We ran BEEF-vdW on La3Y2LuSe3S3 (Cm) and found that its density of electronic states g(E) within roughly 0.4 eV on either side of the Fermi level is 0.533 states/eV per atom and its ΔH_mix relative to LaYSeS (R3m) and LaLuSeS (R3m) is 0.657 meV/atom.

When Zr4Ta4AgAu3 (I4mm) is calculated with DFT-PBEsol, the density of electronic states g(E) within roughly 0.4 eV on either side of the Fermi level is 0.811 states/eV per atom.

When CoPtNi2GeSi (P4mm) is calculated with HSEsol, the density of electronic states g(E) within roughly 0.4 eV on either side of the Fermi level is 0.403 states/eV per atom.

We ran vdW-DF2 on Sc6LiCd2Ga3 (Immm) and found that its density of electronic states g(E) within roughly 0.4 eV on either side of the Fermi level is 0.784 states/eV per atom.

When IrAlO4 (I41md) is calculated with DFT-HSE06, the density of electronic states g(E) within roughly 0.4 eV on either side of the Fermi level is 0.161 states/eV per atom, the Hill shear modulus is 134.6 GPa, the modulus of elasticity (Hill average) is 345.5 GPa, the single-crystal elastic constant C11 is 532.5 GPa, the single-crystal elastic constant C12 is 68.52 GPa and the single-crystal elastic constant C13 is 174.5 GPa.

When RuCo2NiSi8 (P4/mmm) is calculated with rSCAN (remark: doubtful), the density of electronic states g(E) within roughly 0.4 eV on either side of the Fermi level is 0.318 states/eV per atom.

When Ta2Sn2S7Se (P3m1) is calculated with r2SCAN+rVV10, the density of electronic states g(E) within roughly 0.4 eV on either side of the Fermi level is 0.303 states/eV per atom.

We ran r2SCAN+D3(BJ) on MoSi5Sn6 (P3m1) and found that its density of electronic states g(E) within roughly 0.4 eV on either side of the Fermi level is 0.139 states/eV per atom, its spin polarisation near the Fermi level is 34.45 % and its maximum spin magnetic moment on a single atom is 2.042 μ_B.